Simulation summary

r²SCAN+SOC run on Ti4AlSb (space group C2/m), (110) face, 13.6 Å film finished: work function φ = 2.99 eV
r2SCAN meta-GGA run on NbW4Mo (space group Cmm2), (010) face, 13.4 Å film finished: work function φ = 4.73 eV